With harmonic transition-state theory on r²SCAN+rVV10//rev-vdW-DF2, we obtain for the reaction Ru(dmpd)2* → Ru(dmpd)* + dmpd* on Ru(0001) precovered with 5.0 O per nm² (1.59 nm² cell, dmpd: 2,4-dimethylpentadienyl) (remark: the same calculation in rev-vdW-DF2 missed its lab check on clean surfaces' barriers; DFT didn't follow the whole path; may be too fast, as any rise to the separated fragments isn't counted) a log10 of the forward rate constant in s⁻¹ (200 °C) of 7.2, a log10 of the forward rate constant in s⁻¹ (300 °C) of 8.1 and a log10 of the forward rate constant in s⁻¹ (400 °C) of 8.7.

Calculations on the reaction Rh(CH2CHCH2)3* → Rh(CH2CHCH2)2(CH2CHCH)* + H* on Rh(211) precovered with 7.3 CO per nm² (1.78 nm² cell) with harmonic transition-state theory on r²SCAN+rVV10//rev-vdW-DF2 (remark: the same calculation in rev-vdW-DF2 missed its lab check on clean surfaces' barriers; an adsorbed state may be short-lived; the barrier may be too high, as the path starts above the reactants' lowest state; the slab's lower magnetic state isn't used; may be too fast, as any rise to the separated fragments isn't counted) yield a log10 of the forward rate constant in s⁻¹ (200 °C) of 5.2, a log10 of the forward rate constant in s⁻¹ (300 °C) of 6.4 and a log10 of the forward rate constant in s⁻¹ (400 °C) of 7.4.

With harmonic transition-state theory on r²SCAN+rVV10//rev-vdW-DF2, we obtain for the reaction Mo((CH3)3CN)2(N(CH3)2)2* → Mo((CH3)3CN)2(CH3NCH2)(N(CH3)2)* + H* on Mo(321) precovered with 9.0 NH per nm² (1.67 nm² cell) (remark: the same calculation in rev-vdW-DF2 missed its lab check on clean surfaces' barriers; the layer rearranges into a higher form than its reference, and a lower one may exist; it may split as it lands; the search may have missed a lower arrangement of the layer; may be too fast, as any rise to the separated fragments isn't counted) a log10 of the forward rate constant in s⁻¹ (200 °C) of 7.3, a log10 of the forward rate constant in s⁻¹ (300 °C) of 8.6 and a log10 of the forward rate constant in s⁻¹ (400 °C) of 9.5.

With harmonic transition-state theory on rev-vdW-DF2, we obtain for the elementary step Ir(acac)(CO)$_{2}$* → Ir(CH$_{3}$C(O)CC(CH$_{3}$)O)(CO)$_{2}$* + H* on NH-precovered Ir(111) (5.6 NH/nm²) (1.61 nm² cell, acac: acetylacetonate) (remark: this method missed its lab check on clean surfaces' barriers; the layer has a lower arrangement that the search missed; the barrier may be far too high, as the path may not begin at the reactant's lowest pose; the layer rearranges into a higher form than its reference, and a lower one may exist; the search may have missed a lower arrangement of the layer; may be too fast, as any rise to the separated fragments isn't counted) a log10 of the forward rate constant in s⁻¹ (200 °C) of 0.5, a log10 of the forward rate constant in s⁻¹ (300 °C) of 2.6, a log10 of the forward rate constant in s⁻¹ (400 °C) of 4.1 and a log10 of the reaction probability per collision from the gas (300 °C, if the layer doesn't block it) of 0.0.

Calculations on the reaction AlH(dmap)* → Al(dmap)* + H* on Al-terminated NiAl(100) (dmap: 1-dimethylamino-2-propoxide) with harmonic transition-state theory on RPBE//rev-vdW-DF2 yield a log10 of the forward rate constant in s⁻¹ (200 °C) of 10.3, a log10 of the forward rate constant in s⁻¹ (300 °C) of 10.8, a log10 of the forward rate constant in s⁻¹ (400 °C) of 11.2 and a log10 of the backward rate constant in s⁻¹ (300 °C, per site at unit coverages) of 9.3.

With harmonic transition-state theory on optB88-vdW//rev-vdW-DF2, we obtain for the dissociation of adsorbed TiF$_{4}$ into adsorbed TiF$_{3}$ and F on the Si-terminated C54-TiSi$_{2}$(111) surface precovered with 8.8 CH$_{3}$/nm² (1.36 nm² surface supercell) (remark: the same calculation in rev-vdW-DF2 missed its lab check on clean surfaces' barriers; the surface itself rearranges; the layer rearranges into a higher form than its reference, and a lower one may exist; may include a further rebuilding of the surface; DFT didn't follow the whole path; may be too fast, as any rise to the separated fragments isn't counted) a log10 of the forward rate constant in s⁻¹ (200 °C) of -4.6, a log10 of the forward rate constant in s⁻¹ (300 °C) of -1.9, a log10 of the forward rate constant in s⁻¹ (400 °C) of -0.1 and a log10 of the reaction probability per collision from the gas (300 °C, if the layer doesn't block it) of -13.5.

With harmonic transition-state theory on r²SCAN+rVV10//rev-vdW-DF2, we obtain for the decomposition of Ni(CH$_{2}$CHCH$_{2}$)$_{2}$* to Ni(CH$_{2}$CHCH$_{2}$)(CH$_{2}$CHCH)* + H* over Ni/Si-terminated NiSi(111) in the presence of coadsorbed CH$_{2}$CHCH$_{2}$ (1.7 nm⁻²) (1.16 nm² surface supercell) (remark: the same calculation in rev-vdW-DF2 missed its lab check on clean surfaces' barriers; the layer rearranges into a higher form than its reference, and a lower one may exist; may be too fast, as any rise to the separated fragments isn't counted) a log10 of the forward rate constant in s⁻¹ (200 °C) of 6.2, a log10 of the forward rate constant in s⁻¹ (300 °C) of 7.5, a log10 of the forward rate constant in s⁻¹ (400 °C) of 8.4 and a log10 of the reaction probability per collision from the gas (300 °C, if the layer doesn't block it) of 0.0.

Calculations on Al(N(CH$_{3}$)$_{2}$)Cl$_{2}$* decomposition to Al(N(CH$_{3}$)$_{2}$)Cl* + Cl* over the Al/Ru-terminated (110) surface of RuAl with harmonic transition-state theory on r²SCAN+rVV10//rev-vdW-DF2 (remark: the same calculation in rev-vdW-DF2 missed its lab check on barriers; the slab's lower magnetic state isn't used) yield a log10 of the forward rate constant in s⁻¹ (200 °C) of 9.3, a log10 of the forward rate constant in s⁻¹ (300 °C) of 10.0, a log10 of the forward rate constant in s⁻¹ (400 °C) of 10.4, a log10 of the backward rate constant in s⁻¹ (300 °C, per site at unit coverages) of 11.7 and a log10 of the reaction probability per collision from the gas (300 °C) of 0.0.

Calculations on the dissociation step MoN(PF$_{3}$)(ad) → MoN(ad) + PF$_{3}$(ad) on β-Mo$_{2}$N(001) with mixed Mo/N termination with harmonic transition-state theory on r²SCAN+rVV10//rev-vdW-DF2 (remark: the same calculation in rev-vdW-DF2 missed its lab check on barriers; a ligand is bound by another atom than usual; no saddle was found on the path) yield a log10 of the forward rate constant in s⁻¹ (200 °C) of 7.4, a log10 of the forward rate constant in s⁻¹ (300 °C) of 8.6 and a log10 of the forward rate constant in s⁻¹ (400 °C) of 9.4.

Calculations on AlHCl(ads) → AlCl(ads) + H(ads) on Al/Cu-terminated θ-CuAl$_{2}$(101) with harmonic transition-state theory on optB88-vdW//rev-vdW-DF2 (remark: the same calculation in rev-vdW-DF2 missed its lab check on barriers) yield a log10 of the forward rate constant in s⁻¹ (200 °C) of 9.3, a log10 of the forward rate constant in s⁻¹ (300 °C) of 10.0, a log10 of the forward rate constant in s⁻¹ (400 °C) of 10.5 and a log10 of the backward rate constant in s⁻¹ (300 °C, per site at unit coverages) of 9.1.

With harmonic transition-state theory on r²SCAN+rVV10//rev-vdW-DF2, we obtain for the dissociation of adsorbed Al(CH$_{3}$)$_{2}$Cl into adsorbed Al(CH$_{3}$)Cl and CH$_{3}$ on the Al/Sc-terminated Al$_{3}$Sc(111) surface bearing 3.0 cyclopentadienyl (Cp) per nm² (2.03 nm² surface supercell) (remark: the same calculation in rev-vdW-DF2 missed its lab check on clean surfaces' barriers; the surface itself rearranges; may include a further rebuilding of the surface; may be too fast, as any rise to the separated fragments isn't counted) a log10 of the forward rate constant in s⁻¹ (200 °C) of 3.3, a log10 of the forward rate constant in s⁻¹ (300 °C) of 4.8 and a log10 of the forward rate constant in s⁻¹ (400 °C) of 5.9.

With harmonic transition-state theory on rev-vdW-DF2, we obtain for *SiH$_{2}$ → *SiH + *H over Pt(111) (remark: this method missed its lab check on barriers; the saddle is mainly another motion than the bond's breaking) a log10 of the forward rate constant in s⁻¹ (200 °C) of 12.5, a log10 of the forward rate constant in s⁻¹ (300 °C) of 12.5, a log10 of the forward rate constant in s⁻¹ (400 °C) of 12.5 and a log10 of the backward rate constant in s⁻¹ (300 °C, per site at unit coverages) of 4.8.

Calculations on the reaction CHC* → CH* + C* on Al-terminated D023-ZrAl3(110) with harmonic transition-state theory on rev-vdW-DF2 (remark: this method missed its lab check on barriers; the saddle has no imaginary mode on a rigid slab) yield a log10 of the forward rate constant in s⁻¹ (200 °C) of 0.3, a log10 of the forward rate constant in s⁻¹ (300 °C) of 2.5, a log10 of the forward rate constant in s⁻¹ (400 °C) of 4.1 and a log10 of the backward rate constant in s⁻¹ (300 °C, per site at unit coverages) of 1.6.

Calculations on H–O bond scission of OH* to H* + O* over the Al termination of Ni$_{2}$Al$_{3}$(10-11) with harmonic transition-state theory on optB88-vdW//rev-vdW-DF2 (remark: the same calculation in rev-vdW-DF2 missed its lab check on barriers) yield a log10 of the forward rate constant in s⁻¹ (200 °C) of 5.9, a log10 of the forward rate constant in s⁻¹ (300 °C) of 7.1, a log10 of the forward rate constant in s⁻¹ (400 °C) of 7.9 and a log10 of the backward rate constant in s⁻¹ (300 °C, per site at unit coverages) of -1.4.

With harmonic transition-state theory on RPBE//rev-vdW-DF2, we obtain for the elementary step CH$_{3}$CHCHC* → CH$_{2}$CHCHC* + H* on the Al/Cu-terminated η2-CuAl(001) surface, with cell axes ordered b < c < a a log10 of the forward rate constant in s⁻¹ (200 °C) of 2.9, a log10 of the forward rate constant in s⁻¹ (300 °C) of 4.6, a log10 of the forward rate constant in s⁻¹ (400 °C) of 5.9 and a log10 of the backward rate constant in s⁻¹ (300 °C, per site at unit coverages) of 3.9.